Computed values

Calculations on Cd4SeS3 [Cm] with Stillinger-Weber (force field) yield a ΔE_mix vs. P63mc CdSe and P63mc CdS of 4.650 meV per atom.